First-principles data

* C4Sc4Ta (C2/m, monoclinic), element: C, hole: whole: r2SCAN, with a whole hole (remark: may be 1 to 2 eV off in a magnet with no gap) first inflection point of the C K-edge with a full core hole 281.0 eV, position of the first C K-edge XANES peak (full core hole) 285.8 eV, position of the most intense feature in the carbon K-edge spectrum calculated with a full 1s hole 285.8 eV
* C8Sc3Ti13 (R-3m, rhombohedral), element: C, hole: whole: r2SCAN, with a whole hole first inflection point of the C K-edge with a full core hole 282.1 eV, position of the first C K-edge XANES peak (full core hole) 285.9 eV, absorption cross-section at the first C K-edge peak with a full core hole 3.028 Mb, position of the most intense feature in the carbon K-edge spectrum calculated with a full 1s hole 285.9 eV